Relaxed structures from a DFT study of these cases:
- (1-ethyl-1,4-cyclohexadiene)(ethylbenzene)ruthenium adsorbed on a full inhibitor layer of aniline (bound by aniline → C6H6N* + ½ H2; 5.4 per nm²) on bare Cu(111)
- the reaction Ru(PhEt)(Et-chd) → Ru(Et-chd)* + PhEt* (Ru(PhEt)(Et-chd) = (1-ethyl-1,4-cyclohexadiene)(ethylbenzene)ruthenium) at a full inhibitor layer of aniline (bound by aniline → C6H6N* + ½ H2; 5.4 per nm²) on bare Cu(111)
- the reaction Ru(PhEt)(Et-chd) → Ru(PhEt)* + Et-chd* (Ru(PhEt)(Et-chd) = (1-ethyl-1,4-cyclohexadiene)(ethylbenzene)ruthenium) at a full inhibitor layer of aniline (bound by aniline → C6H6N* + ½ H2; 5.4 per nm²) on bare Cu(111)
- (1-ethyl-1,4-cyclohexadiene)(ethylbenzene)ruthenium adsorbed on a full inhibitor layer of aniline (bound by aniline → C6H6N* + ½ H2; 5.4 per nm²), less one molecule per cell, on bare Cu(111)
- the reaction Ru(PhEt)(Et-chd) → Ru(PhEt)* + Et-chd* (Ru(PhEt)(Et-chd) = (1-ethyl-1,4-cyclohexadiene)(ethylbenzene)ruthenium) at a full inhibitor layer of aniline (bound by aniline → C6H6N* + ½ H2; 5.4 per nm²), less one molecule per cell, on bare Cu(111)

They can include metastable forms and reference structures, such as a clean host or a free molecule. Learned potentials proposed many of the starting structures, and made any amorphous part.

A slab (C64Cu108H70N8Ru), relaxed in r2SCAN+rVV10 with the first 54 atoms held:
251
Lattice="13.0813 0 0 -6.5407 11.3288 0 0 0 32.5" pbc="T T F"
Cu 2.907 0 6
Cu 7.267 0 6
Cu 11.628 0 6
Cu 0.727 1.259 6
Cu 5.087 1.259 6
Cu 9.448 1.259 6
Cu -1.454 2.518 6
Cu 2.907 2.518 6
Cu 7.267 2.518 6
Cu 0.727 3.776 6
Cu 5.087 3.776 6
Cu 9.448 3.776 6
Cu -1.454 5.035 6
Cu 2.907 5.035 6
Cu 7.267 5.035 6
Cu -3.634 6.294 6
Cu 0.727 6.294 6
Cu 5.087 6.294 6
Cu -1.454 7.553 6
Cu 2.907 7.553 6
Cu 7.267 7.553 6
Cu -3.634 8.811 6
Cu 0.727 8.811 6
Cu 5.087 8.811 6
Cu -5.814 10.07 6
Cu -1.453 10.07 6
Cu 2.907 10.07 6
Cu 1.454 0 8.056
Cu 5.814 0 8.056
Cu 10.174 0 8.056
Cu -0.727 1.259 8.056
Cu 3.634 1.259 8.056
Cu 7.994 1.259 8.056
Cu 1.454 2.518 8.056
Cu 5.814 2.518 8.056
Cu 10.174 2.518 8.056
Cu -0.727 3.776 8.056
Cu 3.634 3.776 8.056
Cu 7.994 3.776 8.056
Cu -2.907 5.035 8.056
Cu 1.454 5.035 8.056
Cu 5.814 5.035 8.056
Cu -0.727 6.294 8.056
Cu 3.634 6.294 8.056
Cu 7.994 6.294 8.056
Cu -2.907 7.553 8.056
Cu 1.454 7.553 8.056
Cu 5.814 7.553 8.056
Cu -5.087 8.811 8.056
Cu -0.727 8.811 8.056
Cu 3.634 8.811 8.056
Cu -2.907 10.07 8.056
Cu 1.454 10.07 8.056
Cu 5.814 10.07 8.056
Cu 8.683 0.003 10.065
Cu 6.529 1.21 10.089
Cu 2.173 1.283 10.137
Cu 10.899 1.257 10.098
Cu 4.347 2.501 10.085
Cu 8.716 2.523 10.085
Cu 6.489 3.749 10.09
Cu 10.895 3.747 10.09
Cu 2.183 3.781 10.11
Cu 0.016 5.046 10.078
Cu 4.326 5.007 10.135
Cu 8.747 4.998 10.13
Cu -2.225 6.28 10.095
Cu 2.192 6.319 10.126
Cu 6.56 6.275 10.086
Cu 0.024 7.546 10.134
Cu 4.368 7.542 10.081
Cu -2.193 8.791 10.072
Cu 2.172 8.8 10.082
Cu -0.039 10.044 10.132
Cu 4.386 10.04 10.066
Cu -4.353 10.054 10.114
Cu -6.519 11.32 10.096
Cu -2.228 11.305 10.125
Cu -0.022 2.476 10.157
Cu 8.72 7.545 10.155
Cu 6.538 8.747 10.169
Cu 7.257 4.928 12.041
Cu -1.434 5.041 12.022
Cu -1.443 7.5 12.044
Cu 2.919 10.159 11.98
Cu 11.632 0.006 12.064
Cu 5.086 1.216 12.062
Cu 9.418 1.226 12.084
Cu 7.256 2.445 12.061
Cu 0.715 3.762 12.071
Cu 5.122 6.25 12.054
Cu 3.03 7.665 12.138
Cu 7.261 10.015 12.078
Cu 2.827 0.073 12.192
Cu -1.451 2.531 12.235
Cu 2.958 2.611 12.168
Cu 5.114 3.741 12.238
Cu 9.431 3.666 12.235
Cu 2.846 5.165 12.187
Cu 9.435 6.219 12.247
Cu 0.703 6.302 12.245
Cu -3.616 8.788 12.177
Cu 0.791 8.799 12.181
Cu 5.154 8.82 12.239
Cu -1.554 10.029 12.152
Cu 0.68 11.31 12.233
Cu 0.69 1.24 12.273
Cu 7.275 7.438 12.295
N 3.958 3.32 13.824
N 1.887 5.993 13.832
N 3.908 8.597 13.789
N -2.624 9.365 13.846
N 0.543 10.06 13.759
N 1.83 0.749 13.863
N 10.767 3.304 13.851
H 7.232 4.271 13.884
N 8.358 6.765 13.895
H -2.323 4.308 14.041
H -1.503 6.874 14.023
H 3.421 9.474 13.986
H -0.372 9.649 13.953
H 2.288 1.613 14.147
H 3.507 4.195 14.088
H 2.331 6.881 14.059
H 7.172 9.643 14.133
H 5.149 0.888 14.206
H -3.058 10.229 14.169
H 0.699 3.594 14.262
H -4.315 7.621 14.266
H 11.589 0.773 14.377
H 5.154 6.252 14.36
H 8.338 0.963 14.573
C 7.574 4.639 14.859
C 1.525 0.066 15.048
C 4.328 2.713 15.036
C 8.128 5.917 14.987
C -1.697 7.373 14.979
C 4.304 8.118 15.048
C -2.274 8.649 15.005
C 1.074 10.322 15.041
C 4.924 1.451 15.116
C 10.894 2.684 15.103
C 1.55 5.416 15.062
C -5.616 10.132 15.069
C 0.955 4.156 15.165
C 4.918 6.876 15.226
C 11.361 1.373 15.259
C 8.204 0.218 15.356
H 6.993 2.804 15.787
H 0.414 8.438 15.826
C 7.413 3.79 15.94
H -0.919 5.719 16.088
C -1.366 6.703 16.147
C 0.86 9.394 16.068
H 3.59 9.872 16.06
C 4.067 3.389 16.237
H 3.596 4.362 16.201
H 10.254 4.434 16.16
H 2.3 7.083 16.2
H 6.779 8.486 16.241
C 4.042 8.896 16.185
C 1.87 0.641 16.282
C 5.248 0.899 16.348
H 2.352 1.608 16.296
C 10.63 3.424 16.264
C 1.842 6.104 16.252
C 8.476 6.324 16.286
C -2.514 9.214 16.267
C 7.23 9.469 16.263
H -2.974 10.191 16.324
C 0.68 3.605 16.404
H -4.183 7.309 16.434
H -0.833 11.252 16.389
C 11.593 0.852 16.522
H 0.228 2.627 16.456
C 5.219 6.42 16.501
H 5.687 5.454 16.617
H 5.44 11.177 16.613
C 8.5 0.529 16.675
H 8.898 1.506 16.904
C 7.774 4.206 17.215
C 8.297 5.483 17.375
C -1.593 7.288 17.388
C -2.174 8.549 17.435
C 1.171 9.705 17.38
C 4.991 1.583 17.53
C 4.397 2.838 17.463
C 10.861 2.899 17.525
C 1.563 5.547 17.489
C 4.335 8.429 17.455
C -5.527 10.065 17.478
C -4.938 11.323 17.476
C 0.982 4.288 17.578
C 4.919 7.18 17.628
C 11.36 1.61 17.666
C 1.714 10.946 17.694
H 7.659 3.533 18.055
H 0.983 8.969 18.155
H -1.32 6.758 18.294
H 4.098 9.057 18.308
H 1.871 0.48 18.408
H 4.18 3.396 18.367
H 10.655 3.513 18.397
H 8.596 5.828 18.358
H 1.81 6.109 18.384
H -2.374 9.031 18.387
H 7.343 9.562 18.411
H 5.251 1.136 18.483
H 0.761 3.838 18.539
H 11.566 1.193 18.645
H 5.149 6.802 18.618
H 1.941 11.206 18.721
H 7.407 7.617 19.126
H 6.222 4.663 19.356
H 7.425 1.909 19.734
H 8.579 4.115 20.099
H 3.909 5.236 20.054
C 7.448 7.688 20.206
H 9.101 1.685 20.251
H 9.265 6.523 20.348
C 5.938 4.597 20.402
H 5.573 8.767 20.39
C 8.122 2.059 20.562
C 4.475 4.662 20.792
C 8.194 3.538 20.947
H 3.98 3.68 20.899
C 8.497 7.05 20.904
C 6.398 8.304 20.916
H 7.776 1.449 21.401
C 6.854 4.081 21.358
Ru 6.595 6.204 21.676
H 8.91 3.665 21.767
C 4.615 5.442 22.082
H -1.853 7.822 22.112
C 8.575 7.073 22.331
C 6.452 8.318 22.341
H 3.865 6.173 22.365
H -2.976 5.608 22.508
H 5.605 2.752 22.627
C 6.247 3.649 22.682
H 5.642 8.761 22.905
C 5.519 4.926 23.042
C -3.311 6.505 23.037
C 7.552 7.753 23.028
C -2.163 7.514 23.113
H 7.04 3.443 23.405
H -1.297 7.086 23.62
H -2.469 8.41 23.655
H 9.48 6.191 24.043
H 5.47 5.252 24.075
H 7.57 7.773 24.112

A slab (C64Cu108H70N8Ru), relaxed in r2SCAN+rVV10 with the first 54 atoms held:
251
Lattice="13.0813 0 0 -6.5407 11.3288 0 0 0 32.5" pbc="T T F"
Cu 2.907 0 6
Cu 7.267 0 6
Cu 11.628 0 6
Cu 0.727 1.259 6
Cu 5.087 1.259 6
Cu 9.448 1.259 6
Cu -1.454 2.518 6
Cu 2.907 2.518 6
Cu 7.267 2.518 6
Cu 0.727 3.776 6
Cu 5.087 3.776 6
Cu 9.448 3.776 6
Cu -1.454 5.035 6
Cu 2.907 5.035 6
Cu 7.267 5.035 6
Cu -3.634 6.294 6
Cu 0.727 6.294 6
Cu 5.087 6.294 6
Cu -1.454 7.553 6
Cu 2.907 7.553 6
Cu 7.267 7.553 6
Cu -3.634 8.811 6
Cu 0.727 8.811 6
Cu 5.087 8.811 6
Cu -5.814 10.07 6
Cu -1.453 10.07 6
Cu 2.907 10.07 6
Cu 1.454 0 8.056
Cu 5.814 0 8.056
Cu 10.174 0 8.056
Cu -0.727 1.259 8.056
Cu 3.634 1.259 8.056
Cu 7.994 1.259 8.056
Cu 1.454 2.518 8.056
Cu 5.814 2.518 8.056
Cu 10.174 2.518 8.056
Cu -0.727 3.776 8.056
Cu 3.634 3.776 8.056
Cu 7.994 3.776 8.056
Cu -2.907 5.035 8.056
Cu 1.454 5.035 8.056
Cu 5.814 5.035 8.056
Cu -0.727 6.294 8.056
Cu 3.634 6.294 8.056
Cu 7.994 6.294 8.056
Cu -2.907 7.553 8.056
Cu 1.454 7.553 8.056
Cu 5.814 7.553 8.056
Cu -5.087 8.811 8.056
Cu -0.727 8.811 8.056
Cu 3.634 8.811 8.056
Cu -2.907 10.07 8.056
Cu 1.454 10.07 8.056
Cu 5.814 10.07 8.056
Cu 8.682 0.004 10.065
Cu 6.528 1.211 10.09
Cu 2.172 1.283 10.14
Cu 10.898 1.257 10.099
Cu 4.346 2.502 10.087
Cu 8.716 2.524 10.086
Cu 6.488 3.749 10.092
Cu 10.895 3.747 10.091
Cu 2.183 3.78 10.111
Cu 0.016 5.046 10.078
Cu 4.326 5.007 10.136
Cu 8.746 4.998 10.13
Cu -2.225 6.28 10.095
Cu 2.192 6.318 10.125
Cu 6.559 6.275 10.087
Cu 0.025 7.547 10.134
Cu 4.368 7.542 10.079
Cu -2.193 8.792 10.07
Cu 2.172 8.8 10.081
Cu -0.039 10.045 10.132
Cu 4.386 10.041 10.065
Cu -4.353 10.056 10.114
Cu -6.519 11.321 10.097
Cu -2.229 11.307 10.126
Cu -0.022 2.476 10.159
Cu 8.72 7.545 10.152
Cu 6.538 8.748 10.167
Cu 7.256 4.929 12.044
Cu -1.434 5.042 12.023
Cu -1.443 7.502 12.043
Cu 2.919 10.16 11.978
Cu 11.632 0.008 12.064
Cu 5.085 1.217 12.064
Cu 9.417 1.227 12.084
Cu 7.255 2.447 12.063
Cu 0.714 3.763 12.072
Cu 5.121 6.251 12.054
Cu 3.026 7.664 12.134
Cu -1.552 10.03 12.149
Cu 7.261 10.016 12.075
Cu 2.825 0.077 12.199
Cu -1.452 2.531 12.238
Cu 2.957 2.611 12.172
Cu 5.113 3.742 12.242
Cu 9.431 3.666 12.239
Cu 2.845 5.165 12.187
Cu 9.436 6.218 12.244
Cu 0.702 6.303 12.244
Cu -3.616 8.789 12.171
Cu 0.79 8.802 12.184
Cu 5.152 8.821 12.235
Cu 0.679 11.311 12.234
Cu 0.691 1.242 12.28
Cu 7.275 7.439 12.292
N 3.955 3.322 13.828
N 1.883 5.994 13.832
N 3.895 8.602 13.777
N -2.62 9.361 13.835
N 0.545 10.066 13.764
N 1.824 0.756 13.877
N 10.768 3.306 13.855
H 7.24 4.274 13.896
N 8.364 6.77 13.888
H -2.321 4.311 14.043
H -1.502 6.864 14.029
H 3.406 9.478 13.973
H -0.368 9.651 13.959
H 3.502 4.197 14.089
H 2.326 6.884 14.056
H 7.146 9.661 14.105
H 5.151 0.894 14.219
H 2.282 1.617 14.17
H -3.054 10.224 14.159
H 0.703 3.593 14.271
H -4.308 7.627 14.255
H 11.605 0.781 14.388
H 5.126 6.252 14.358
H 8.336 0.978 14.56
C 7.576 4.652 14.87
C 4.323 2.719 15.042
C 8.133 5.93 14.987
C -1.69 7.372 14.981
C 4.293 8.129 15.037
C -2.263 8.65 14.997
C -5.627 10.124 15.049
C 1.074 10.34 15.044
C 1.519 0.056 15.053
C 4.924 1.459 15.127
C 10.897 2.69 15.109
C 1.548 5.421 15.065
C 0.958 4.159 15.171
C 4.901 6.885 15.221
C 8.204 0.239 15.349
C 11.371 1.382 15.269
H 6.98 2.832 15.817
H 0.416 8.463 15.848
C 7.403 3.818 15.96
H 3.591 9.894 16.04
H -0.92 5.726 16.105
C 0.861 9.421 16.08
C 4.061 3.399 16.242
H 3.59 4.371 16.202
H 10.246 4.44 16.162
C -1.36 6.712 16.155
H 2.289 7.096 16.196
H 6.782 8.446 16.181
C 4.04 8.917 16.169
C 7.233 9.427 16.225
C 1.865 0.602 16.3
H 2.345 1.571 16.337
C 10.627 3.432 16.269
C 1.836 6.115 16.251
C 8.482 6.348 16.282
C -2.496 9.229 16.253
H -2.95 10.208 16.301
C 5.251 0.914 16.362
C 0.688 3.61 16.414
H -4.169 7.331 16.419
H -0.826 11.269 16.407
C 11.603 0.864 16.534
H 0.242 2.63 16.469
C 5.212 6.439 16.497
H 5.677 5.473 16.617
H 5.456 11.191 16.627
C 8.502 0.561 16.665
H 8.9 1.541 16.885
C 7.758 4.248 17.233
C 8.291 5.522 17.379
C -1.582 7.31 17.392
C 4.343 8.46 17.44
C -2.155 8.575 17.426
C 1.174 9.744 17.389
C 4.991 1.601 17.541
C 4.394 2.854 17.47
C 10.859 2.911 17.531
C 1.561 5.561 17.491
C -5.504 9.984 17.453
C -4.927 11.247 17.48
C 0.989 4.299 17.584
C 4.927 7.212 17.618
C 11.363 1.623 17.676
C 1.717 10.988 17.693
H 7.624 3.591 18.081
H 0.986 9.016 18.171
H -1.311 6.789 18.303
H 4.115 9.097 18.29
H 1.893 0.378 18.422
H 4.178 3.418 18.371
H 10.649 3.526 18.401
H 8.586 5.88 18.36
H 1.806 6.127 18.384
H -2.347 9.072 18.371
H 7.393 9.438 18.369
H 5.254 1.159 18.496
H 0.771 3.851 18.547
H 5.173 6.846 18.609
H 11.569 1.21 18.657
H 1.944 11.259 18.717
H 6.116 4.935 19.356
H 8.053 7.564 19.581
H 7.364 2.103 19.699
H 5.85 8.693 19.949
H 8.463 4.361 20.044
H 3.776 5.388 20.077
H 9.064 1.95 20.16
C 5.824 4.799 20.393
C 8.082 2.285 20.503
H -3.196 6.21 20.475
C 7.689 7.713 20.592
H -2.392 8.587 20.661
H 3.897 3.78 20.811
C 4.359 4.784 20.776
C 6.425 8.339 20.794
C 8.107 3.767 20.891
H -1.172 7.446 21.239
C 6.753 4.253 21.319
H 7.79 1.663 21.353
C -3.217 6.734 21.435
C -2.168 7.848 21.432
H 8.828 3.913 21.703
C 8.49 7.285 21.678
Ru 6.401 6.336 21.791
C 4.465 5.473 22.12
C 5.966 8.533 22.112
H -2.976 5.998 22.206
H 5 8.992 22.288
H -2.147 8.367 22.392
H 5.552 2.79 22.478
H 3.683 6.149 22.45
C 6.157 3.705 22.604
C 5.381 4.922 23.05
C 7.966 7.392 22.989
C 6.707 8.024 23.199
H 6.955 3.476 23.315
H 8.545 7.035 23.832
H 5.311 5.169 24.104
H 6.305 8.1 24.202

A slab (C64Cu108H70N8Ru), relaxed in r2SCAN+rVV10 with the first 54 atoms held:
251
Lattice="13.0813 0 0 -6.5407 11.3288 0 0 0 32.5" pbc="T T F"
Cu 2.907 0 6
Cu 7.267 0 6
Cu 11.628 0 6
Cu 0.727 1.259 6
Cu 5.087 1.259 6
Cu 9.448 1.259 6
Cu -1.454 2.518 6
Cu 2.907 2.518 6
Cu 7.267 2.518 6
Cu 0.727 3.776 6
Cu 5.087 3.776 6
Cu 9.448 3.776 6
Cu -1.454 5.035 6
Cu 2.907 5.035 6
Cu 7.267 5.035 6
Cu -3.634 6.294 6
Cu 0.727 6.294 6
Cu 5.087 6.294 6
Cu -1.454 7.553 6
Cu 2.907 7.553 6
Cu 7.267 7.553 6
Cu -3.634 8.811 6
Cu 0.727 8.811 6
Cu 5.087 8.811 6
Cu -5.814 10.07 6
Cu -1.453 10.07 6
Cu 2.907 10.07 6
Cu 1.454 0 8.056
Cu 5.814 0 8.056
Cu 10.174 0 8.056
Cu -0.727 1.259 8.056
Cu 3.634 1.259 8.056
Cu 7.994 1.259 8.056
Cu 1.454 2.518 8.056
Cu 5.814 2.518 8.056
Cu 10.174 2.518 8.056
Cu -0.727 3.776 8.056
Cu 3.634 3.776 8.056
Cu 7.994 3.776 8.056
Cu -2.907 5.035 8.056
Cu 1.454 5.035 8.056
Cu 5.814 5.035 8.056
Cu -0.727 6.294 8.056
Cu 3.634 6.294 8.056
Cu 7.994 6.294 8.056
Cu -2.907 7.553 8.056
Cu 1.454 7.553 8.056
Cu 5.814 7.553 8.056
Cu -5.087 8.811 8.056
Cu -0.727 8.811 8.056
Cu 3.634 8.811 8.056
Cu -2.907 10.07 8.056
Cu 1.454 10.07 8.056
Cu 5.814 10.07 8.056
Cu 6.543 1.232 10.059
Cu 10.884 1.213 10.053
Cu 2.19 1.281 10.123
Cu 0.009 2.482 10.084
Cu 4.353 2.499 10.084
Cu 8.735 2.525 10.105
Cu 2.176 3.795 10.091
Cu 6.495 3.751 10.103
Cu 10.9 3.757 10.098
Cu -0.041 5.048 10.132
Cu 4.319 5.008 10.122
Cu 8.739 5.005 10.122
Cu 2.173 6.336 10.11
Cu 6.562 6.279 10.085
Cu 4.356 7.541 10.056
Cu 0.015 7.553 10.145
Cu -2.181 8.79 10.096
Cu 2.146 8.831 10.114
Cu 6.545 8.751 10.128
Cu 4.331 10.026 10.091
Cu -4.337 10.059 10.103
Cu -6.523 11.31 10.079
Cu -2.207 11.289 10.146
Cu 2.176 11.279 10.09
Cu -2.217 6.248 10.152
Cu -4.347 7.552 10.16
Cu -0.035 10.036 10.156
Cu 9.45 1.192 12.043
Cu 11.635 2.401 12.029
Cu 0.698 3.716 12.049
Cu 5.107 6.258 12.031
Cu 7.286 10.015 12.045
Cu 5.094 11.277 12.028
Cu 7.258 0.02 12.078
Cu 5.125 1.227 12.058
Cu 7.288 2.471 12.083
Cu 2.972 2.643 12.14
Cu 7.253 4.946 12.056
Cu 2.81 5.182 12.146
Cu -1.467 7.464 12.062
Cu 3.004 7.706 12.076
Cu 5.188 8.797 12.135
Cu 2.864 0.096 12.176
Cu 0.714 1.227 12.213
Cu 5.12 3.762 12.238
Cu 0.653 6.263 12.202
Cu 9.384 6.268 12.226
Cu -3.572 8.837 12.184
Cu 0.743 8.86 12.24
Cu 9.458 3.676 12.263
Cu -1.474 4.904 12.293
Cu 7.266 7.459 12.284
Cu -1.444 10.036 12.299
N 3.85 8.779 13.576
H 3.381 9.681 13.609
H 8.441 0.017 13.842
N 1.845 0.831 13.827
N 3.889 3.47 13.804
N 1.82 5.996 13.806
H 11.848 1.798 13.938
N 10.546 4.219 13.912
N 8.304 6.809 13.921
N -2.641 9.471 13.886
H 7.156 4.321 14.041
H 3.439 4.353 14.041
H 2.225 6.916 13.977
H 2.277 1.708 14.107
H -1.56 6.987 14.132
H 7.257 9.705 14.074
H 5.004 1.042 14.161
N 0.786 8.942 14.17
H -3.091 10.339 14.17
H 10.094 5.052 14.287
H 4.825 6.392 14.338
H -4.341 7.665 14.259
H 0.592 3.644 14.401
H 0.333 8.121 14.56
C 11.392 2.111 14.884
C 4.202 8.391 14.854
C 1.562 11.126 14.865
C 1.481 0.18 15.005
C 4.204 2.861 15.017
C 10.754 3.354 14.993
C 7.392 4.782 15.006
C -5.625 10.231 15.014
C 4.765 1.585 15.08
C 1.451 5.511 15.06
C 7.97 6.057 15.059
C 4.689 7.112 15.147
C -1.795 7.489 15.077
C -2.36 8.772 15.062
C 0.984 9.855 15.126
C 0.839 4.27 15.261
H 8.706 1.714 15.559
H 3.913 10.352 15.705
H 12.069 0.331 15.841
C 8.275 0.759 15.837
C 4.094 9.308 15.933
C 11.538 1.264 15.972
H 6.7 3.064 16.066
H 2.214 7.243 16.053
C 1.712 0.794 16.246
C 3.926 3.512 16.231
C 7.128 4.053 16.157
H 3.484 4.498 16.21
H -1.086 5.838 16.23
C 1.726 6.28 16.204
H 6.751 8.591 16.162
C 7.158 9.59 16.201
C 5.013 0.98 16.295
H 2.152 1.781 16.269
C 10.305 3.714 16.275
C 8.257 6.563 16.339
C -1.529 6.824 16.264
C -2.685 9.335 16.309
H -3.161 10.305 16.338
H -1.124 11.31 16.291
H 9.832 4.676 16.409
H 8.725 7.533 16.422
C 0.538 3.83 16.541
C 4.988 6.731 16.45
C 0.629 9.604 16.503
H 5.348 5.73 16.631
H 0.064 2.87 16.667
H -0.004 8.756 16.735
C 7.873 0.551 17.161
C 11.057 1.625 17.225
Cu 2.435 8.965 17.185
C 4.45 8.931 17.251
C 1.39 0.159 17.435
C 4.198 2.91 17.448
C 10.445 2.866 17.362
C 7.398 4.582 17.416
C -5.694 10.209 17.427
C 4.739 1.631 17.494
C 1.438 5.834 17.481
C 7.965 5.848 17.491
C -1.824 7.416 17.49
C 4.862 7.612 17.513
C -2.42 8.672 17.497
C 0.78 10.631 17.484
C 0.838 4.596 17.663
H 7.919 1.358 17.883
H 4.59 9.712 17.993
H 11.176 0.96 18.074
H 10.05 3.181 18.323
H 7.174 4.013 18.311
H 1.686 6.465 18.328
H 1.585 0.672 18.372
H 4.941 1.142 18.441
H 3.977 3.452 18.362
H -1.602 6.894 18.412
H -2.702 9.149 18.431
H 7.16 9.689 18.351
H 0.095 10.504 18.395
H 8.202 6.288 18.455
H 5.141 7.307 18.515
H 0.596 4.229 18.654
H -2.64 5.147 19.333
Ru 1.693 10.056 19.353
H 0.55 7.57 19.835
H 3.013 7.151 19.971
H 4.3 9.272 20.097
H 6.885 1.117 20.164
H -1.307 9.117 20.217
C 1.209 8.268 20.348
C -2.536 5.43 20.382
H 9.204 1.866 20.451
C 7.078 2.138 20.487
H -3.141 6.326 20.542
C 3.293 9.219 20.499
H 5.003 2.691 20.597
H -1.491 5.696 20.559
C 8.393 2.558 20.656
C 6.029 3.015 20.73
C 2.626 7.875 20.69
C 0.637 9.376 21.037
H 10.773 3.431 21.15
C 8.688 3.852 21.084
C 6.308 4.315 21.139
C -0.852 9.552 21.112
H -1.102 10.619 21.117
C 2.754 10.327 21.186
C 10.112 4.289 21.301
C 7.623 4.726 21.316
H 5.497 5.009 21.327
H 3.341 11.231 21.32
H 7.827 5.738 21.65
H 2.748 7.446 21.7
C 1.529 10.086 22.039
H 10.237 4.598 22.345
H 1.075 11.031 22.347
H -1.214 7.818 22.369
C -1.435 8.888 22.363
H -2.519 9.011 22.403
H 1.732 9.5 22.953
H -1.014 9.324 23.271
